Crystal	System	Method	Remark	Isotropic average Tr(A)/3 of the ⁶⁹Ga hyperfine tensor [MHz]	⁶⁹Ga hyperfine tensor eigenvalue closest to zero [MHz]	Principal ⁶⁹Ga HFCC (middle in magnitude) [MHz]	⁶⁹Ga HFC tensor principal value of greatest magnitude [MHz]
a-Ga-Zn-O (cation ratio Ga:Zn = 2:1)	Ga atom (neighbours O at 1.83, 1.90, 2.00 and 2.00 Å; nearest metal Ga at 2.83 Å; 2.13 Å from the defect) at an O vacancy (charge +1; the missing O was bonded to 3 Ga; nearest metals Ga at 1.6 Å, Ga at 2.1 Å, Ga at 2.2 Å, Ga at 3.1 Å and Zn at 3.3 Å)	r2SCAN	not checked against measurements; a learned potential made the glass; this method's Ga and In couplings were 30 to 70% too small in two measured radicals; the isotropic part lacks core polarization; this form is never the stable one in HSE06	253	225	225	310